Computed values

| Formula | Case | Functional | Remark | Result |
|---|---|---|---|---|
| N on O's site in amorphous In-Ga-Zn oxide (In:Ga:Zn = 1:3:2) | at an O site originally bonded to Ga at 1.82 Å, Ga at 1.88 Å, Zn at 1.94 Å | HSE06 (relaxed in HSE06) | a learned potential made the glass; not checked against measurements, and a related check on crystals missed; one site in one model | V_O filling energy per ½N2 (charge 0 vacant, -1 occupied, εF at the CBM, negative if energy is released) 0.01 eV; V_O filling energy per ½N2 (charge +2 vacant, -1 occupied, εF at the CBM, negative if energy is released) -1.40 eV |
| Ag(100) surface carrying 6.0 adsorbed bromine atoms per nm², with no termination before adsorption | in-plane supercell area: 1.33 nm2 | r2SCAN+rVV10 | from a provisional projection | average Br–Ag ICOHP of added Br bonded to 4 Ag -0.76 eV; mean Br-Ag bond order (ICOBI) for added Br bonded to 4 Ag 0.14 |
| one W atom on free-standing pristine monolayer WSe2 in the 1H phase, under 2% biaxial tension | relaxed adsorption geometry | r2SCAN+rVV10 | - | W Bader charge 0.44 e; W magnetic moment (Hirshfeld) 4.21 Bohr magnetons; net spin magnetization 6 Bohr magnetons; shortest W-Se distance 2.56 Å; shortest W-W distance 3.15 Å |
| am-InGaZnO4 | Zn atom (bonded to 5 O; to 4 O without the defect; 2.22 Å from the defect) at interstitial H (charge +1; as a hydroxyl; nearest metals Zn at 2.2 Å, Zn at 2.4 Å, In at 2.5 Å, Ga at 2.7 Å and Ga at 2.8 Å) | r2SCAN | such values missed their lab check; a learned potential made the glass | ⁶⁷Zn quadrupole coupling C_Q (eQV_zz/h) -12.0 MHz; asymmetry parameter of the nuclear quadrupole interaction 0.77 |
| Mg-substituted m-phase ZrO2 (P21/c) with a Mg cation fraction of 3.12% and a compensating O-vacancy fraction of 1.56% | epitaxially strained to the (001) plane of the polar phase at -3% biaxial strain, in its own lowest-energy orientation, single Zr31MgO63 SQS | r2SCAN+rVV10 | - | β 97.6 deg; V per cation 33.65 Å3; average in-plane normal stress, (σ1 + σ2)/2, tension positive -14.0 GPa |
| AlAs | beryllium-for-aluminum substitution (Be_{Al}), q = -1, without phonon-carrier scattering | HSE06 (partly with r2SCAN force constants) + T-matrix and Boltzmann transport | the same calculation in r2SCAN missed its lab check on dopants that give free carriers; the defect's scattering is probably a little low | κ_lat(300 K) at a defect concentration of 1×10¹⁷ cm⁻³ 100 W/m-K; phonon thermal conductivity at 300 K and a defect density of 1 × 10¹⁸ cm⁻³ 99.7 W/m-K; lattice thermal conductivity (LTC) with 1 × 10^19 defects/cm^3 at T = 300 K 96.1 W/m-K; κ_latt(300 K) at a defect concentration of 1×10²⁰ cm⁻³ 75.6 W/m-K; phononic thermal conductivity at 300 K with 1 × 10²¹ defects per cubic centimetre 39.0 W/m-K |
| amorphous In-Ga-Zn oxide (In:Ga:Zn = 2:1:1) | metal with a share of the trapped electrons at an O vacancy (charge 0) | r2SCAN | such values missed their lab check, which had only other elements; a learned potential made the glass; some sites may ionize in a larger cell; some sites include a lasting rearrangement of the glass | mean absolute nuclear quadrupole coupling constant C_Q of indium-115 across the 8 sites with 5 bonded oxygen neighbours 217 MHz |
| Gd in place of Hf at the 180° domain wall on (100) in polar orthorhombic (Pca21) Hf0.5Zr0.5O2 | with the tetragonal pattern reversed and the polar layers in register, cations ordered in planes that alternate along c, charge -1, defect at (0, 0, 0) of the non-polar parent's cell, one defect per 51 Å² of wall, wall moving with oxygen crossing the cation plane | LDA on r2SCAN+rVV10 geometries | not checked against measurements | activation energy for motion of an equal area of pristine domain wall 0.138 eV |